Computed values

Crystal  Case  Method  Remark  Result
slab model of the orthorhombic Pca21 ZrO2 (111) surface (free-standing, 5 cation layers)  polar c axis, 1 O adsorbed as peroxide per 46 Å² cell on each surface  LDA on r2SCAN+rVV10 geometries  not checked against measurements; includes the effect of the field from its faces' net charge; it may have no barrier to the lower form; only metastable  slab energy in excess of the bulk crystal and free O2 at 0 K, divided by the total area of both surfaces 1.510 J/m²; formation energy relative to monoclinic P21/c bulk and gas-phase O2 at 0 K 471.2 meV per cation; chemisorption energy per O from O2 as a peroxo species on the bare film (negative when favoured) -0.070 eV
slab model of the orthorhombic Pca21 Hf0.5Zr0.5O2 (001) surface (free-standing, 4 cation layers)  polar axis: c, ordering: alternate Hf and Zr planes, adsorbates: none, face labels: by as-cut polarization  one-shot HSE06 on r2SCAN+rVV10 orbitals and geometries  not checked against measurements; the film left that phase as it relaxed, and what it became depends on the search  surface excess energy per unit area relative to the parent crystal, averaged over both sides 1.359 J/m²; relative energy ΔE referenced to monoclinic P21/c bulk 627.5 meV per cation
a free-standing (001) film of 2 cation layers cut from non-polar orthorhombic (Pbcn) HfO2  indexed on a 4.9 × 5.7 × 5.2 Å cell, bare  r2SCAN on r2SCAN+rVV10 geometries  not checked against measurements; the film left that phase as it relaxed, and what it became depends on the search  surface excess energy per unit area relative to the parent crystal, averaged over both sides 1.484 J/m²; relative energy ΔE referenced to monoclinic P21/c bulk 1387.9 meV per cation; magnitude of the vacuum-level offset between the two faces 0.00 eV
unsupported monoclinic θ-Al2O3(010) film (C2/m, 3 cation layers)  indexing cell: 11.8 × 2.9 × 5.6 Å, adsorbates: none  PBEsol on r2SCAN+rVV10 geometries  not checked against measurements; the film left that phase as it relaxed, and what it became depends on the search  surface excess energy per unit area relative to the parent crystal, averaged over both sides 1.272 J/m²; energy relative to the bulk α (corundum, R-3c) phase 942.1 meV per cation; magnitude of the vacuum-level offset between the two faces 0.00 eV
isolated GaN(10-10) slab of 2 cation planes built from the P6_3mc wurtzite phase  nothing adsorbed on either face  PBEsol on r2SCAN+rVV10 geometries  not checked against measurements; the film left that phase as it relaxed, and what it became depends on the search  surface excess energy per unit area relative to the parent crystal, averaged over both sides 1.550 J/m²; relative energy (bulk P63mc wurtzite taken as zero) 799.3 meV per cation; magnitude of the vacuum-level offset between the two faces 0.00 eV